First-principles data

We ran r2SCAN+rVV10 on the etch step (*O)3Si(CH3) + HF(g) + NH3(g) → (*O)3SiF + CH4(g) + NH3(g) (HF replacing CH3, with NH3 as the proton's relay) on α-cristobalite SiO2(101) with 4.9 Si-CH3 per nm² (lateral cell size: 1.63 nm²) and found that its interatomic distance between the newly bonded Si and F atoms in the product is 1.58 Å.
When the etch step (*Si)3Si(CH3) + HF(g) → (*Si)2SiF(CH3) + *SiH (HF breaking the Si-Si back bond) on H-terminated Si(111) (one H per surface Si atom) (lateral cell size: 1.15 nm²) is calculated with r2SCAN+rVV10, the interatomic distance between the newly bonded Si and F atoms in the product is 1.63 Å and the interatomic distance between the newly bonded Si and H atoms in the product is 1.49 Å.
When the etch step (*Ge)2(*GeH)Si(OH) + HF(g) → (*Ge)(*GeH)SiF(OH) + *GeH (HF breaking the Si-Ge back bond) on Si0.5Ge0.5(100), with OH on each dimer's Si and H on its Ge, on alternate sides of the row (at the Si that starts bonded to O at 1.66, Ge at 2.38, Ge at 2.39 and Ge at 2.46 Å, whose 2.38 Å bond breaks, 1.22 nm² cell) is calculated with r2SCAN+rVV10 (remark: one random arrangement of the alloy), the interatomic distance between the newly bonded Si and F atoms in the product is 1.61 Å and the interatomic distance between the newly bonded Ge and H atoms in the product is 1.54 Å.
We ran r2SCAN+rVV10 on the etch step (*N)2(*NH)Si(CF3) + HF(g) → (*N)2(*NH)SiF + CHF3(g) (HF replacing CF3) on β-phase Si3N4 (0001) surface functionalized with NH2 at 6.0 groups/nm² and NH at 6.0 groups/nm² (lateral cell size: 1.50 nm²) and found that its interatomic distance between the newly bonded Si and F atoms in the product is 1.61 Å.